DFT results

We ran r2SCAN on Au4Ag2Pt (space group C2/m, No. 12) and found that its absorption cross section per unit volume of a small sphere in water from 400 to 700 nm is 24 μm²/μm³ and its absorption cross section per unit volume of a small sphere in water from 700 to 1350 nm is 4.0 μm²/μm³. When Pt5Pd4Ge4 (space group I4/m, No. 87) is calculated with r2SCAN, the absorption cross section per unit volume of a small sphere in water from 400 to 700 nm is 17 μm²/μm³ and the absorption cross section per unit volume of a small sphere in water from 700 to 1350 nm is 5.3 μm²/μm³. We ran r2SCAN on W4V3Nb (space group P4/mmm, No. 123) and found that its absorption cross section per unit volume of a small sphere in water from 400 to 700 nm is 11 μm²/μm³ and its absorption cross section per unit volume of a small sphere in water from 700 to 1350 nm is 4.5 μm²/μm³. When InLaSr2 (space group P4mm, No. 99) is calculated with r2SCAN, the absorption cross section per unit volume of a small sphere in water from 400 to 700 nm is 35 μm²/μm³ and the absorption cross section per unit volume of a small sphere in water from 700 to 1350 nm is 5.8 μm²/μm³.